According to LAK on r2SCAN geometries, an H atom (neighbours Zn at 1.65 Å (which has 3 O), In at 2.03 Å (5 O); nearest O at 2.57 and 2.77 Å) at interstitial H (charge -1; as H on metal; nearest metals Zn at 1.6 Å, In at 2.0 Å, In at 3.3 Å, Ga at 3.4 Å and In at 3.6 Å) in amorphous oxide with a metal composition of In:Ga:Zn = 2:2:1 (remark: such values missed their lab check, which had only other elements; a learned potential made the glass; usually not the lowest form at this charge; includes a lasting rearrangement of the glass) has a ²H quadrupolar coupling constant (C_Q) of 0.068 MHz and an EFG asymmetry parameter η of 0.17.

According to r²SCAN, an H atom (neighbours Ga at 1.63 Å (which has 3 O), Zn at 1.75 Å (3 O); nearest O at 2.68 and 2.74 Å) at interstitial H (charge -1; as H on metal; nearest metals Ga at 1.6 Å, Zn at 1.7 Å, In at 3.3 Å, Ga at 3.4 Å and In at 3.4 Å) in amorphous InGaZnO4 of low density (5.24 g/cm³) (remark: such values missed their lab check, which had only other elements; a learned potential made the glass; usually not the lowest form at this charge) has a ²H quadrupolar coupling constant (C_Q) of 0.053 MHz and an EFG asymmetry parameter η of 0.75.

At the r²SCAN level, an H atom (neighbours Ga at 1.58 Å (which has 4 O), Zn at 1.75 Å (3 O); nearest O at 2.60 and 2.77 Å) at an O vacancy holding one H (charge +1; as H on metal; the missing O was bonded to 1 Ga and 3 Zn; nearest metals Ga at 1.7 Å, Zn at 1.9 Å, Zn at 2.5 Å, Zn at 2.6 Å and Zn at 3.2 Å) in amorphous In-Ga-Zn oxide (In:Ga:Zn = 1:1:4) (remark: such values missed their lab check, which had only other elements; a learned potential made the glass; includes a lasting rearrangement of the glass) shows a ²H quadrupolar coupling constant (C_Q) of 0.096 MHz and an EFG asymmetry parameter η of 0.15.

According to HSE06 on r2SCAN geometries, an H atom (neighbours Zn at 1.69 Å (which has 3 O), In at 1.87 Å (4 O); nearest O at 2.77 and 2.78 Å) at an O vacancy holding two H (charge +2; as one H on metal and a hydroxyl; the missing O was bonded to 2 In and 2 Zn; nearest metals Zn at 2.0 Å, In at 2.1 Å, In at 2.6 Å, Zn at 3.0 Å and Zn at 3.0 Å) in amorphous oxide of In and Zn in the atomic ratio 1:2 (remark: such values missed their lab check, which had only other elements; a learned potential made the glass) has a ²H quadrupolar coupling constant (C_Q) of 0.060 MHz and an EFG asymmetry parameter η of 0.37.

According to LAK on r2SCAN geometries, an H atom (neighbours Zn at 1.58 Å (which has 3 O), In at 1.99 Å (5 O), Zn at 2.23 Å (3 O); nearest O at 2.77 and 2.83 Å; H at 2.15 Å) at an O vacancy holding two H (charge 0; as two H on metals; the missing O was bonded to 1 In and 3 Zn; nearest metals Zn at 1.9 Å, Zn at 2.1 Å, Zn at 2.2 Å, In at 2.3 Å and Zn at 3.0 Å) in amorphous oxide of In and Zn in the atomic ratio 1:3 (remark: such values missed their lab check, which had only other elements; a learned potential made the glass) has a ²H quadrupolar coupling constant (C_Q) of 0.069 MHz and an EFG asymmetry parameter η of 0.43.

At the HSE06 on r2SCAN geometries level, an H atom (neighbours Zn at 1.68 Å (which has 3 O), In at 1.96 Å (5 O); nearest O at 2.67 and 2.70 Å) at interstitial H (charge -1; as H on metal; nearest metals Zn at 1.7 Å, In at 2.0 Å, In at 2.8 Å, In at 3.0 Å and Zn at 3.1 Å) in amorphous oxide with a metal composition of In:Ga:Zn = 5:1:6 (remark: such values missed their lab check, which had only other elements; a learned potential made the glass; usually not the lowest form at this charge) shows a ²H quadrupolar coupling constant (C_Q) of 0.049 MHz and an EFG asymmetry parameter η of 0.47.

According to r²SCAN, an H atom (neighbours Ga at 1.72 Å (which has 3 O), In at 1.83 Å (4 O); nearest O at 2.65 and 2.75 Å) at an O vacancy holding one H (charge -1; as H on metal; the missing O was bonded to 2 In, 1 Ga and 1 Zn; nearest metals Ga at 1.8 Å, In at 1.9 Å, Zn at 2.6 Å, In at 3.0 Å and Ga at 3.6 Å) in amorphous In-Ga-Zn oxide (In:Ga:Zn = 1:3:2) (remark: such values missed their lab check, which had only other elements; a learned potential made the glass; it may ionize in a larger cell; metals trap two of the electrons, and in HSE06 such forms are almost never as stable as charge +1) has a ²H quadrupolar coupling constant (C_Q) of 0.065 MHz and an EFG asymmetry parameter η of 0.36.

At the HSE06 on r2SCAN geometries level, an H atom (of a hydroxyl; nearest O at 0.994 and 1.76 Å; its O has Zn at 1.93 Å (which has 4 O), Zn at 2.20 Å (4 O), In at 2.37 Å (3 O)) at interstitial H (charge -1; as a hydroxyl; nearest metals Zn at 2.5 Å, Zn at 2.5 Å, In at 2.6 Å, In at 2.9 Å and In at 3.0 Å) in amorphous In-Ga-Zn oxide (In:Ga:Zn = 4:2:3) (remark: such values missed their lab check, which had only other elements; a learned potential made the glass; it may ionize in a larger cell; metals trap two of the electrons, and in HSE06 such forms are almost never as stable as charge +1) shows a ²H quadrupolar coupling constant (C_Q) of 0.209 MHz and an EFG asymmetry parameter η of 0.03.

According to HSE06 on r2SCAN geometries, an H atom (of a hydroxyl; nearest O at 0.976 and 1.83 Å; its O has Zn at 1.96 Å (which has 4 O), Zn at 2.03 Å (4 O), In at 2.46 Å (4 O)) at interstitial H (charge -1; as a hydroxyl; nearest metals Zn at 2.3 Å, Zn at 2.4 Å, Zn at 2.4 Å, Zn at 2.5 Å and In at 2.8 Å) in amorphous In-Zn oxide (In:Zn = 1:5) (remark: such values missed their lab check, which had only other elements; a learned potential made the glass; it may ionize in a larger cell; metals trap two of the electrons, and in HSE06 such forms are almost never as stable as charge +1) has a ²H quadrupolar coupling constant (C_Q) of 0.259 MHz and an EFG asymmetry parameter η of 0.07.

According to r²SCAN, an H atom (neighbours In at 1.77 Å (which has 4 O), Zn at 1.99 Å (4 O); nearest O at 2.53 and 2.76 Å) at an O vacancy holding one H (charge -1; as H on metal; the missing O was bonded to 2 In and 1 Zn; nearest metals In at 2.0 Å, Zn at 2.3 Å, In at 2.5 Å, Ga at 2.8 Å and Ga at 3.4 Å) in amorphous oxide with a metal composition of In:Ga:Zn = 3:2:1 (remark: such values missed their lab check, which had only other elements; a learned potential made the glass; it may ionize in a larger cell; metals trap two of the electrons, and in HSE06 such forms are almost never as stable as charge +1) has a ²H quadrupolar coupling constant (C_Q) of 0.065 MHz and an EFG asymmetry parameter η of 0.08.

At the r²SCAN level, an H atom (of a hydroxyl; nearest O at 0.977 and 2.00 Å; its O has Zn at 2.05 Å (which has 4 O), Zn at 2.05 Å (4 O), Ga at 2.19 Å (5 O)) at interstitial H (charge +1; as a hydroxyl; nearest metals Zn at 2.4 Å, Zn at 2.4 Å, Zn at 2.5 Å, Ga at 2.6 Å and Ga at 2.7 Å) in amorphous oxide of Ga and Zn in the atomic ratio 1:1 (remark: such values missed their lab check, which had only other elements; a learned potential made the glass; includes a lasting rearrangement of the glass) shows a ²H quadrupolar coupling constant (C_Q) of 0.258 MHz and an EFG asymmetry parameter η of 0.07.

According to LAK on r2SCAN geometries, an H atom (neighbours Ga at 1.71 Å (which has 3 O), In at 1.96 Å (5 O); nearest O at 2.74 and 2.80 Å) at an O vacancy holding one H (charge +1; as H on metal; the missing O was bonded to 3 In and 1 Ga; nearest metals In at 2.0 Å, Ga at 2.0 Å, In at 2.7 Å, In at 3.3 Å and Ga at 3.6 Å) in amorphous oxide with a metal composition of In:Ga:Zn = 2:1:1 (remark: such values missed their lab check, which had only other elements; a learned potential made the glass) has a ²H quadrupolar coupling constant (C_Q) of 0.053 MHz and an EFG asymmetry parameter η of 0.43.

According to r²SCAN, an H atom (of a hydroxyl; nearest O at 0.969 and 1.94 Å; its O has Ga at 2.05 Å (which has 5 O), Ga at 2.09 Å (6 O), In at 2.38 Å (5 O)) at interstitial H (charge -1; as a hydroxyl; nearest metals Ga at 2.3 Å, Ga at 2.4 Å, Ga at 2.5 Å, In at 2.5 Å and In at 2.8 Å) in amorphous oxide with a metal composition of In:Ga:Zn = 2:3:1 (remark: such values missed their lab check, which had only other elements; a learned potential made the glass; it may ionize in a larger cell; metals trap two of the electrons, and in HSE06 such forms are almost never as stable as charge +1) has a ²H quadrupolar coupling constant (C_Q) of 0.279 MHz and an EFG asymmetry parameter η of 0.02.

At the HSE06 on r2SCAN geometries level, an H atom (neighbours Zn at 1.69 Å (which has 3 O), In at 1.80 Å (4 O); nearest O at 2.59 and 2.70 Å) at an O vacancy holding two H (charge 0; as two H on metals; the missing O was bonded to 3 In and 1 Zn; nearest metals In at 2.1 Å, Zn at 2.3 Å, In at 2.5 Å, In at 2.6 Å and Zn at 3.4 Å) in amorphous oxide with a metal composition of In:Ga:Zn = 1:1:2 (remark: such values missed their lab check, which had only other elements; a learned potential made the glass; includes a lasting rearrangement of the glass) shows a ²H quadrupolar coupling constant (C_Q) of 0.063 MHz and an EFG asymmetry parameter η of 0.49.